Simulation summary

With transition-state theory on HSE06-D3(BJ)//r2SCAN+rVV10 with a ωB97M-V cluster correction, we obtain for the etch step (*Si)(*SiH)2SiF + HF(g) + NH3(g) → (*Si)(*SiH)SiF2 + *SiH2 + NH3(g) (HF breaking the Si-Si chain bond, with NH3 as the proton's relay) on Si(110), with one H on each top Si atom (1.25 nm² cell) (remark: r2SCAN+rVV10 missed its lab check on barriers) a log10 of the rate constant of crossing the barrier in s⁻¹ (from the adsorbed state, 25 °C) of -11.6, a log10 of the rate constant of crossing the barrier in s⁻¹ (from the adsorbed state, 250 °C) of -1.6 and a log10 of the rate constant of crossing the barrier in s⁻¹ (from the adsorbed state, 600 °C) of 3.8.
Calculations on the reaction Cl* + H* → HCl(g) (recombinative desorption) at neighbouring atoms of two dimers in one row (Ge-Cl and Ge-H) on otherwise H-covered Si(001)-2×1, with its top two layers of Ge (2.36 nm² cell) with transition-state theory on RPBE//r2SCAN+rVV10 (remark: r2SCAN+rVV10 missed its lab check on barriers; the products lie above the transition state; the saddle may be that of another motion) yield a log10 of the rate constant of crossing the barrier in s⁻¹ (400 °C) of 1.7, a log10 of the rate constant of crossing the barrier in s⁻¹ (600 °C) of 4.7, a log10 of the rate constant of crossing the barrier in s⁻¹ (800 °C) of 6.5 and a log10 of the rate constant of crossing the barrier in s⁻¹ (1000 °C) of 7.8.
With transition-state theory on HSE06-D3(BJ)//r2SCAN+rVV10 with a CCSD(T) cluster correction, we obtain for the reaction O-H* + SiH3(NiPr2) → O-SiH2(NiPr2)* + H2 (first ligand exchange) on non-crystalline SiO2 bearing 4.1 surface OH groups per nm² (1.45 nm² cell) (remark: r2SCAN+rVV10 missed its lab check on barriers; one patch of a glass that a learned potential made) a log10 of the rate constant of crossing the barrier in s⁻¹ (from the adsorbed state, 100 °C) of -7.5, a log10 of the rate constant of crossing the barrier in s⁻¹ (from the adsorbed state, 200 °C) of -3.2, a log10 of the rate constant of crossing the barrier in s⁻¹ (from the adsorbed state, 300 °C) of -0.4 and a log10 of the rate constant of crossing the barrier in s⁻¹ (from the adsorbed state, 400 °C) of 1.6.